At the MACE-MPA-0 (machine-learned potential) level, Sc3In3TiSe8 in R-3m shows a bulk modulus of 31 GPa. At the PBEsol level, Ga$_2$GeTe in Pmn2$_1$ shows a calculated band gap of 0.00 eV. At the r2SCAN+rVV10 level, Cu3Si in Fm-3m shows a volume of 11.6 Å³ per atom. According to PBEsol, Ba$_2$CdSeO$_6$ in Fm$\bar{3}$m has a shear modulus (Hill average) of 64.51 GPa, a Young's modulus (Hill average) of 165.6 GPa, an elastic constant C11 of 210.3 GPa, an elastic constant C12 of 86.52 GPa, an elastic constant C44 of 66.30 GPa and a Poisson's ratio (Hill average) of 0.284. According to PBEsol, In$_6$P$_3$AsSb$_2$ in P3m1 (-1% strain applied along the [0001] axis) has an energy relative to the unstrained cell of 0.809 meV/atom and a uniaxial stress, positive in tension of -0.887 GPa. At the MVS level, Cr$_3$Fe in Cmcm (under biaxial strain of -0.8% in the (001) plane) (remark: doubtful: the cells may be in different spin or electronic states, so their differences needn't come from the stated change) shows a density of states within about 0.2 eV of the Fermi level of 0.857 states/eV per atom. According to r²SCAN, Fe2Co in I4/mmm has a calculated band gap of 0.00 eV. At the SCAN+rVV10 level, Al$_5$N$_2$PAs$_2$ in Imm2 shows a calculated band gap of 0.00 eV. At the PBEsol level, Y$_5$Rh$_2$O$_{12}$ in C2/m (external pressure of 8 GPa) shows a density of states within about 0.4 eV of the Fermi level of 0.425 states/eV per atom and a spin polarisation near the Fermi level of -19.91 %. According to LDA, Ba$_2$PbTe$_3$ in P$\bar{3}$m1 has a mean electron effective mass of 0.24 electron masses. At the r²SCAN level, Cu$_2$Ga$_4$S$_6$IBr in P1 shows a mean electron effective mass of 0.24 electron masses. According to GAM, DyInCu3Au in R3m has a net magnetic moment of 0.79 μB per atom. At the TASK level, C3HClTe3 in P21/c shows a calculated band gap of 1.24 eV. At the PBEsol level, CuPt-ordered Ga$_2$PAs (external pressure of 0.5 GPa) shows a mean electron effective mass of 0.09 electron masses. At the r²SCAN level, In$_5$AlP$_3$Sb$_3$ in P3m1 shows a formation energy of -0.26 eV per atom. At the PET-MAD-S 1.6 (machine-learned potential) level, GaAl$_4$N$_2$P$_3$ in R3m (under biaxial strain of +1.6% in the (10$\bar{1}$0) plane) shows a volume of 16.6 Å³ per atom.